Computed values

We ran r²SCAN on a (110)-oriented intermetallic CoPt5Cu4 surface in P4/mmm, #123 (7.7 Å thick layer) and found that its magnetic moment is 0.3 μB per atom.
We ran r²SCAN on Ti2Cu3Si in P63/mmc and found that its magnetic moment is 0.4 μB per atom.
We ran GGA-PBEsol on the (100) surface of BaDy2NiO5 (barium dysprosium nickel oxide) in Immm, #71 (7.5 Å thick layer) (remark: doubtful) and found that its magnetic moment is 1.2 μB per atom.
We ran HSE on a film, in (111) orientation, of intermetallic CoPt3 (about 11 Å thick, with iron in place of the outermost cobalt) and found that its magnetic moment is 1.0 μB per atom.
We ran BLYP+U+SOC on ordered EuZn2Si1.5Ge0.5 in Amm2, #38 and found that its magnetic moment is 1.4 μB per atom.
We ran r2SCAN+rVV10 on intermetallic Ni3Pd3AgBi in Amm2, #38 and found that its magnetic moment is 0.2 μB per atom.
We ran HSE12s on a (001) film of Ti2Co (about 10 Å thick ({100} on the underlying cubic axes), with Nb for the outermost Ti) and found that its magnetic moment is 0.9 μB per atom.
We ran HISS on Ta2CrS5Se in Cm, #8 and found that its magnetic moment is 0.2 μB per atom.
When a (110)-oriented intermetallic MnCu2Ga surface in Fm-3m, #225 (8.3 Å thick layer) is calculated with GGA-PBEsol, the magnetic moment is 1.0 μB per atom.
When the (010) surface of LiAg3Ru2O6 (lithium silver ruthenium oxide) in C2/m, #12 (8.9 Å thick layer) is calculated with BEEF-vdW, the magnetic moment is 0.2 μB per atom.
We ran r2SCAN+rVV10 on MoTlOI4 in C2 (remark: not the ground state) and found that its magnetic moment is 0.1 μB per atom.
We ran HISS on Ba2TbNbO6 (barium terbium niobium oxide) in I4/m, #87 and found that its magnetic moment is 0.6 μB per atom.
When the (100) surface of Rh6CoPt2 in C2/m (21.6 Å film) is calculated with r²SCAN, the magnetic moment is 0.6 μB per atom.
We ran HSE on the (0001) surface of EuCd2Sb2 (europium cadmium antimonide) in P-3m1, #164 (14.9 Å thick layer) and found that its magnetic moment is 1.4 μB per atom.
When NiCu in Pnma is calculated with HSEsol, the magnetic moment is 0.4 μB per atom.
We ran r²SCAN on BaRuV2O8 (barium ruthenium vanadium oxide) in P-3m1, #164 and found that its magnetic moment is 0.2 μB per atom.
We ran HSE on the (111) surface of K2VBr6 (potassium vanadium bromide) in Fm-3m, #225 (5.9 Å thick layer) and found that its magnetic moment is 0.1 μB per atom.
When Ni5O8 in C2/m is calculated with HSE12s (remark: not the ground state), the magnetic moment is 0.3 μB per atom.
When a (110)-oriented intermetallic Zr5Fe4Rh surface in P4/mmm, #123 (6.7 Å thick layer) is calculated with r²SCAN, the magnetic moment is 0.5 μB per atom.
When a (110)-oriented Heusler DyAg2In surface (4.9 Å thick layer) is calculated with TASK, the magnetic moment is 1.3 μB per atom.
When a two-dimensional (2D) nanosheet of VSnSSe3 in Pm, #6 (layer count 2) is calculated with r²SCAN (remark: doubtful: the cells may differ in a second way, such as a distortion that only some of them made, so their differences needn't come from the stated change), the magnetic moment is 0.2 μB per atom.
When VPtSSe3 in Cm, #8 is calculated with DFT-LDA, the magnetic moment is 0.1 μB per atom.
We ran WC on a (100)-oriented La2Mn2O3Se2 surface in I4/mmm, #139 (6.0 Å thick layer) (remark: not the ground state) and found that its magnetic moment is 1.0 μB per atom.
We ran r²SCAN on a (110)-oriented NiTeO4 surface in Imma, #74 (6.4 Å thick layer) (remark: not the ground state) and found that its magnetic moment is 0.1 μB per atom.
When a (11-20)-oriented intermetallic RuCoNi2 surface in R-3m, #166 (7.6 Å thick layer) is calculated with optB86b-vdW, the magnetic moment is 0.7 μB per atom.
We ran GGA-PBEsol on the (101) surface of Co5Pt4Ni4 in I4/m (10.2 Å film) and found that its magnetic moment is 1.0 μB per atom.
We ran r2SCAN+rVV10 on Co3NiO8 in R-3m and found that its magnetic moment is 0.2 μB per atom.
We ran r²SCAN on the (11-20) surface of RbCrVCl6 (rubidium chromium vanadium chloride) in P312, #149 (6.2 Å thick layer) and found that its magnetic moment is 0.7 μB per atom.
When a (10-10)-oriented intermetallic Sc2TiZn6 surface in P6/mmm, #191 (6.4 Å thick layer) is calculated with GGA-PBEsol, the magnetic moment is 0.0 μB per atom.
When the (10-10) surface of AuCrTe2 (gold chromium telluride) in R-3m, #166 (4.6 Å thick layer) is calculated with GGA-PBEsol, the magnetic moment is 0.8 μB per atom.
When the (10-10) surface of Mn2Rh3Sb in P-3m1 (7.5 Å film) is calculated with r²SCAN, the magnetic moment is 1.5 μB per atom.
We ran optB88-vdW on a (001)-oriented intermetallic MnAu2Sn6 surface in Immm, #71 (21.4 Å thick layer) and found that its magnetic moment is 0.3 μB per atom.